Simulation summary

TiRh2Be (Fm-3m, cubic) by r2SCAN -> E_form -0.87 eV per atom
Li3MgS8 (R-3, rhombohedral), wavelength: 633, thickness: 10 by r2SCAN -> 633 nm reflectivity contrast between light polarizations 0 points, ⟨σ_abs⟩/V over the 400–700 nm band for a small sphere in H₂O 5.6 μm² per μm³, ⟨σ_abs⟩/V over the 700–1350 nm band for a small sphere in H₂O 23.3 μm² per μm³, avg. imaginary dielectric constant from band-to-band transitions (800–2500 nm) 5.9
YBiO2Se (Cmcm, orthorhombic) by r2SCAN -> magnetic moment 0.00 μB/atom
pyrite-type PdF2, temperature: 300, mass of: Pd, mass: 54.9 by Boltzmann equation in r2SCAN, with Pd's mass set to 54.9 -> mean relative phonon linewidth at 300 K (BTE, r2SCAN, one element's mass changed) 1.22 %, off-diagonal share of the phonon thermal conductivity at 300 K from r2SCAN Boltzmann transport with one atomic species assigned a different mass 3.83 %, four-phonon contribution to the total scattering rate of heat-carrying phonons at 300 K with one element's mass modified (BTE, r2SCAN) 12.4 %, Λ_50 at 300 K (phonon BTE, r2SCAN, mass of one element changed) 22.9 nm